DFT results

Crystal & System & Theory & Remark & Quadrupole coupling C_Q of ¹¹⁵In [MHz] \\
\hline
amorphous InGaZnO4 & In atom (bonded to 6 O at 2.07 to 2.41 Å), defect-free, quenched sample 1 & r²SCAN with semicore states & such values missed their lab check, which had only other elements; a learned potential made the glass & 292 \\